MACE-MPA-0 (machine-learned potential) predicts that O3-type NaCrS2 (R-3m) (-3% biaxial strain in the (0001) plane, other dimensions held) has a lowest Γ-point phonon frequency excluding acoustic modes (imaginary reported as negative) of 153.8 cm-1. MACE-MPA-0 (machine-learned potential) gives NaMn2InTe4 (I-42m) a lowest Γ-point phonon frequency excluding acoustic modes (imaginary reported as negative) of 43.73 cm-1. SevenNet-0+D3(BJ) (machine-learned potential) predicts that trigonal Ga8Se5S3 (P3m1) has a lowest Γ-point phonon frequency excluding acoustic modes (imaginary reported as negative) of 11.22 cm-1. PBEsol gives trigonal InGaAs2 (P3m1) (at the lattice parameters of InGaP2) a lowest Γ-point phonon frequency excluding acoustic modes (imaginary reported as negative) of 24.88 cm-1. PBEsol gives rutile manganese(II) fluoride (P4_2/mnm) (ε_biax = +1.2% in the (001) plane) (remark: not the ground state; doubtful) a lowest Γ-point phonon frequency excluding acoustic modes (imaginary reported as negative) of 81.90 cm-1. MACE-MPA-0 (machine-learned potential) predicts that hexagonal Sc6TiTe2 (P-62m) has a lowest Γ-point phonon frequency excluding acoustic modes (imaginary reported as negative) of 72.22 cm-1. PET-OMAD-S (machine-learned potential) gives rhombohedral SnPb4SeTe4 (R3m) a lowest Γ-point phonon frequency excluding acoustic modes (imaginary reported as negative) of 32.08 cm-1. PBEsol predicts that orthorhombic In3PAs2 (Pmm2) (ε_biax = -1% in the (001) plane) has a lowest Γ-point phonon frequency excluding acoustic modes (imaginary reported as negative) of 38.72 cm-1. PBE gives cubic strontium titanate (ε_biax = -1.5% in the (001) plane) a lowest Γ-point phonon frequency excluding acoustic modes (imaginary reported as negative) of -173.5 cm-1 and a mean electronic dielectric constant ε_∞ of 6.291. In the lab, unstrained SrTiO3 (Pm-3m) shows an electronic permittivity of 6.2 (square of refractive index). PET-OMat-S (machine-learned potential) gives tetragonal Mg2PdZn (P4/mmm) a lowest Γ-point phonon frequency excluding acoustic modes (imaginary reported as negative) of 97.59 cm-1. MACE-MPA-0+D3(BJ) (machine-learned potential) gives AlCu2InO4 (P-3m1) (-0.8% biaxial strain in the (0001) plane) a lowest Γ-point phonon frequency excluding acoustic modes (imaginary reported as negative) of 46.02 cm-1. LDA predicts that orthorhombic InGaAsP (Pmm2) has a lowest Γ-point phonon frequency excluding acoustic modes (imaginary reported as negative) of 65.75 cm-1. PBEsol gives rhombohedral ZrTaC2 (R-3m) a lowest Γ-point phonon frequency excluding acoustic modes (imaginary reported as negative) of 153.1 cm-1. PBE predicts that tetragonal NbGa3 (I4/mmm) has a lowest Γ-point phonon frequency excluding acoustic modes (imaginary reported as negative) of 115.9 cm-1. r²SCAN gives IrO2 (P42/mnm) a lowest Γ-point phonon frequency excluding acoustic modes (imaginary reported as negative) of 179.4 cm-1. LDA gives tetragonal HfO2 (hafnium oxide) (P4_2/nmc) (pressure: 3 GPa) a lowest Γ-point phonon frequency excluding acoustic modes (imaginary reported as negative) of 112.8 cm-1.